CaPd5Ge2 (Immm), (1 0 3) surface plane by DFT-r2SCAN (remark: on (103), next to Ca and Pd) => energy of H2S's fragments side by side in r2SCAN -1.68 eV
SrPd2Zn3 (Cmcm), (1 0 0) surface plane by DFT-r2SCAN (remark: on (100), S next to Sr and Zn, H to Zn) => energy of H2S's fragments side by side in r2SCAN -2.07 eV
Ba3Pd2Zn (Pnma), (101) surface by DFT-r2SCAN (remark: on (101), S next to Ba and Pd, H to Pd) => energy of H2S's fragments side by side in r2SCAN -2.79 eV
D024 TiPd3 (P63/mmc), (0001) surface by DFT-r2SCAN (remark: on the second side of (0001), next to Pd and Ti) => energy of H2S's fragments side by side in r2SCAN -1.95 eV